Computed values

Task: estimate the r2SCAN with spin–orbit coupling result for CrMn2Ni9 (P4/mmm, #123).
Answer: magnetocrystalline anisotropy energy per unit volume 0.022 MJ/m³ and magneto-crystalline anisotropy energy E_MCA 0.0017 meV per magnetic atom